{"formula": "ordered Sc4SnSe0.5S2.5", "sg": "Immm", "xc": "r²SCAN+SOC", "remark": "doubtful: it includes the strain energy of another functional's geometry", "alloy formation enthalpy from the Cmmm parent compounds Sc4SnSe3 and Sc4SnS3 [meV per atom]": 16.75}